Calculated properties

| formula | symmetry | method | ΔH_f [eV atom⁻¹] |
|---|---|---|---|
| AlMg14CuO16 | No. 47 | DFT-r2SCAN | -2.83 |